First-principles data

Formula & Functional & Remark & Result \\
\hline
Σ9(111)/(-1-15)[1-10] asymmetric tilt grain boundary of fcc iridium & RPBE & the same calculation in r2SCAN missed its lab check & grain boundary energy 1.362 J/m² \\
the Σ29 (423)[11-2] symmetric tilt grain boundary in fcc Au & GGA-PBEsol & the same calculation in r2SCAN missed its lab check & grain boundary energy 0.500 J/m² \\
Σ9 (552)/(-1-12)[1-10] asymmetric tilt grain boundary in bcc Nb & r²SCAN & this method missed its lab check & grain boundary energy 1.225 J/m²; V_exc per unit area 0.13 Å \\
Σ53 (950)[001] symmetric tilt grain boundary in bcc Ta & r²SCAN & this method missed its lab check; may depend on the cell's size & grain boundary energy 1.515 J/m²; V_exc per unit area 0.25 Å \\
the asymmetric 48.9° grain boundary (1 -4 0)/(-10 -2 7) (Σ51) in CsCl-type OsAl & RPBE & not checked against measurements; a lower structure may exist & grain boundary energy 1.36 J/m² \\
(11-26) boundary between twin-related grains of WC-type TaN & r²SCAN & not checked against measurements & grain boundary energy 2.703 J/m²; V_exc per unit area 0.42 Å \\
asymmetric 48.6° grain boundary (2 -5 0)/(-14 -1 8) (Σ87) in fluorite CoSi2 & RPBE & not checked against measurements & grain boundary energy 1.17 J/m² \\
Σ73 (11 -3 4)[11-2] symmetric tilt grain boundary in bcc W & GGA-PBEsol & the same calculation in r2SCAN missed its lab check & grain boundary energy 2.638 J/m² \\
symmetric Σ17 [1-10] tilt boundary on (334) in RhAl with the CsCl structure & RPBE & not checked against measurements; a lower structure may exist & grain boundary energy 1.476 J/m² \\
55° (-11 7 4 1)/(-3 4 -1 -6) asymmetric GB in hcp Ru & GGA-PBEsol & not checked against measurements & grain boundary energy 2.34 J/m² \\
the (431) twin boundary in C11b MoSi2 & RPBE & not checked against measurements & grain boundary energy 1.418 J/m² \\
Σ35 (513)[11-2] symmetric tilt grain boundary in diamond-cubic Ge & r²SCAN & not checked against measurements & grain boundary energy 0.385 J/m²; grain boundary expansion (excess volume per unit area) 0.11 Å \\
fcc Cu [111]-tilt asymmetric GB (-9 16 -7)/(-1 1 0) (25.9°) & GGA-PBEsol & not checked against measurements & grain boundary energy 1.03 J/m² \\
Σ33 (441)[1-10] symmetric tilt grain boundary in CsCl-type NiAl & RPBE & not checked against measurements & grain boundary energy 1.123 J/m² \\
(112)[1-10] symmetric tilt grain boundary in θ-CuAl2 & GGA-PBEsol & not checked against measurements; a lower structure may exist; sensitive to the k-points & grain boundary energy 0.294 J/m² \\
Σ3 (111)[1-10] symmetric tilt grain boundary in diamond-cubic C & HSE & not checked against measurements & grain boundary energy 0.121 J/m² \\